HfO<sub>2</sub>/SiO<sub>2</sub> bilayer on Si(001), interface 1, the upper (001) face of Si against SiO2 by DFT (r2SCAN) (remark: one small model of the interface; the same calculation in HSE06 missed its lab check) → valence band offset (VBM of Si less that of amorphous SiO2) 3.36 eV, conduction band offset (CBM of amorphous SiO2 less that of Si) 2.24 eV
gaseous OsI⁻, quintet, anion of: osmium monoiodide by r2SCAN-D4//ωB97X-D3(BJ) (remark: the triplet is spin-contaminated, so the true gap may differ much) → electronic energy of the triplet relative to the quintet 0.64 eV
clean Mo(110), inhibitor layer of methanethiol (bound by MeSH → CH3S* + ½ H2), supercell area of 1.54 nm² by RPBE//r2SCAN+rVV10 (remark: r2SCAN+rVV10 missed its lab check on layers' densities and losses; its electronic state is in doubt) → saturation coverage (until sites run out or further molecules gain over 2.0 eV less than the first) 6.5 molecules per nm²
2-atom Au cluster on the bare α-Al<sub>2</sub>O<sub>3</sub>(0001) surface, unreacted on the surface by r2SCAN+rVV10 (remark: this method missed its lab check; the flat form isn't level) → energy of the heaped or upright form less the flat-lying form 0.36 eV
AlN(0001) with 0.75 ML NH<sub>2</sub> and 0.25 ML NH<sub>3</sub> on the top-layer Al atoms, band of the rock of NH2 bonded to Al (mixed with the torsion of NH2 bonded to Al; the 2nd highest in wavenumber of 3 such; 2 modes per cell), simulation cell of 1.0 nm² by r2SCAN+rVV10 (remark: the slab has an unscreened polarization field) → share of the named motion in the band 50 %
clean silicon (001) surface with a 2×1 reconstruction, reaction PH2C(CH3)3(g) → PHC(CH3)3* + H* (dissociative adsorption) at neighbouring atoms of two dimers in one row (bare Si and bare Si), surface supercell of 2.36 nm² by RPBE//r2SCAN+rVV10 (remark: r2SCAN+rVV10 missed its lab check on barriers; the path was followed in a higher electronic state) → activation barrier (from the adsorbed state) 0.46 eV, transition-state energy (relative to the separated reactants) -0.39 eV, reverse barrier 0.76 eV
Al-doped monoclinic Hf<sub>0.5</sub>Zr<sub>0.5</sub>O<sub>2</sub> (P21/c) with Al on 6.25% of cation sites and charge-compensating vacancies on 1.56% of O sites, Hf<sub>15</sub>Zr<sub>15</sub>Al<sub>2</sub>O<sub>63</sub> SQS supercell, one configuration, matched to the polar phase's (111) plane at +3% biaxial strain, own lowest-energy orientation by DFT (r2SCAN) (remark: not checked against measurements) → mean static permittivity (at fixed strain) 20.0, static permittivity normal to the film (at fixed strain, with its long axis at about 55° to the film's normal, its twofold axis at about 55° to the film's normal and the normal within its obtuse angle) 19.1, mean optical permittivity 4.70, lowest principal static permittivity (at fixed strain) 16.3, middle principal static permittivity (at fixed strain) 20.0, highest principal static permittivity (at fixed strain) 23.6
near-interface V_O, monoclinic HfO<sub>2</sub>(001) on amorphous SiO<sub>2</sub>, 3.4 Å into monoclinic HfO<sub>2</sub> from interface 1, site bonded to 3 Hf by hybrid DFT (HSE06) (remark: one site in one model; a metastable level; this method missed its lab check) → vertical level above valence band of monoclinic HfO2 (charge -1 to -2) 5.92 eV, relaxation energy after the vertical transition (charge -1 to -2) 0.74 eV, vertical level above valence band of monoclinic HfO2 (charge -2 to -1) 4.41 eV, relaxation energy after the vertical transition (charge -2 to -1) 0.78 eV, mass-weighted displacement ΔQ between the charge states (-1/-2) 2.7 amu^½ Å
N adatom on amorphous HfO<sub>2</sub> with 6.7 OH/nm², adsorbate density 0.84 nm^-2 by r2SCAN+rVV10 (remark: one small patch, and a learned potential made the glass; a bond of the surface opens) → net Bader charge on the adsorbate -0.54 e, vacuum level shift on adsorption 0.14 eV, magnitude of the adsorbate's Hirshfeld spin moment 0.61 μB
NH<sub>3</sub> attack on an Al(OH)<sub>2</sub>(H<sub>2</sub>O)-NHAl(OH)<sub>2</sub>(H<sub>2</sub>O) cluster representing AlN with Al–N bond rupture in aqueous medium, 3 additional explicit H₂O, etchant at 1 mol L⁻¹, path starting with binding of the new group at the metal center by PBE0-D3(BJ)/SMD//B3LYP-D4 (remark: this method missed its lab check; the change with temperature is unreliable; the metal has fewer neighbors than in many solids, so may react far more easily than its film; the metal may hold too few waters; ωB97M-V's barriers on metals are below measured ones; forms with a further bridge, which can be much lower, were left out) → log10 of the Eyring rate per bond in s⁻¹ (80 °C, 1 mol/L of etchant) 2.6
F-transfer step from adsorbed SiF<sub>3</sub> to the Ir(211) surface, SiF<sub>3</sub>* → SiF<sub>2</sub>* + F* by optB88-vdW//rev-vdW-DF2 (remark: the same calculation in rev-vdW-DF2 missed its lab check) → activation barrier from the adsorbed reactant 1.06 eV
4H-SiC, complex of C-site O and a missing C atom (O<sub>C</sub>–v<sub>C</sub>), 4H polytype, charge -1, spin 1/2, on the hexagonal site of C and the quasi-cubic site of C, about Cs symmetry, nucleus: Si with 2 C at 2.19 to 2.20 Å and 3 Si at 2.30 to 2.42 Å, with the most spin by hybrid DFT (HSE06) → net spin on the atom (in its Voronoi cell) 0.165 electrons, net s spin on the atom (in its PAW sphere) 0.082 electrons, net p spin on the atom (in its PAW sphere) 0.009 electrons, net d spin on the atom (in its PAW sphere) 0.009 electrons
a-InGaZnO<sub>4</sub> (cooling rate 270 K/ps), O atom (bonded to 2 In and 2 Zn at 1.98 to 2.25 Å), quenched structure 6, no defects by r2SCAN with semicore states (remark: such values missed their lab check; a learned potential made the glass) → quadrupole coupling C_Q of ¹⁷O -2.41 MHz
beta-Ga<sub>2</sub>O<sub>3</sub>, Ga-site Cr (Cr<sub>Ga</sub>), octahedral Ga site, neutral, 3 unpaired electrons, 1e20 defects/cm³, axes b < c < a by PBEsol (partly with r2SCAN force constants) + T-matrix and Boltzmann transport (remark: the same calculation in r2SCAN missed its lab check; leaves out scattering by the defect's spin or reorientation) → lattice thermal conductivity at 300 K (along a) 12.5 W/(m K), lattice thermal conductivity at 300 K (along b) 20.7 W/(m K), lattice thermal conductivity at 300 K (perpendicular to a and b) 16.4 W/(m K)
gas-phase ion-pair formation e⁻ + GaMe2I → GaMeI⁺ + CH3⁻ + e⁻ by ωB97M-V//ωB97X-D3(BJ) (remark: not checked against measurements) → thermochemical threshold energy at 0 K 9.79 eV
wurtzite Al<sub>0.67</sub>Sc<sub>0.33</sub>N with Be on 2.08% of the cation sites and O on 2.08% of the anion sites, fully relaxed, single Al<sub>31</sub>Sc<sub>16</sub>BeN<sub>47</sub>O SQS by r2SCAN+rVV10 (remark: not checked against measurements) → lattice constant a 3.260 Å, lattice constant c 4.984 Å